DFT results

a Si dangling bond (backed by two Ge and one O) with As in place of the Si near the interface of HfO2/SiO2 on Si0.75Ge0.25(001) strained to Si (interface 4: lower (001) face of Si₀.₇₅Ge₀.₂₅ abutting SiO₂, 0.4 Å into Si₀.₇₅Ge₀.₂₅) was studied in HSE (remark: one site in one model; not checked against measurements), where its passivation reaction energy (negative if exothermic) exchanging atoms with grey As and Si (Fermi level at mid-gap of Si0.75Ge0.25) equals -0.17 eV.